{"formula": "TaV2Te6", "sg": "C2/m", "xc": "r2SCAN+rVV10", "electron occupation of the 5p subshell per tellurium atom": 4.3, "band center ε_5p − E_F of occupied Te states [eV]": -2.74}
{"formula": "BiCm3Sn4O14", "sg": "R-3m", "xc": "r2SCAN meta-GGA", "electron occupation of the 6s subshell per bismuth atom": 1.9, "barycentre of the filled part of the Bi 6s band referenced to the valence band edge E_v [eV]": -8.66, "electron occupation of the 6p subshell per bismuth atom": 1.2, "barycentre of the filled part of the Bi 6p band referenced to the valence band edge E_v [eV]": -4.32, "Cm 6d PDOS per atom integrated over occupied states": 1.1, "occupied Cm 6d band center relative to the VBM [eV]": -3.47}
{"formula": "LiEuP4O12", "sg": "C2/c", "xc": "r2SCAN meta-GGA", "electron occupation of the 2p subshell per oxygen atom": 5.0, "barycentre of the filled part of the O 2p band referenced to the valence band edge E_v [eV]": -2.70}
{"formula": "intermetallic Ba2SrAg2", "sg": "P4/mbm", "xc": "r2SCAN meta-GGA", "electron occupation of the 5p subshell per barium atom": 6.0, "band center ε_5p − E_F of occupied Ba states [eV]": -14.48, "electron occupation of the 4d subshell per silver atom": 9.9, "band center ε_4d − E_F of occupied Ag states [eV]": -4.95}